{"compound": "the gas-phase reaction TaF3(OH)2 → TaF2(OH)2 + F", "method": "ωB97M(2)//PBE0-D3(BJ)", "bond dissociation enthalpy, ΔH_298 [kJ/mol]": 586.0}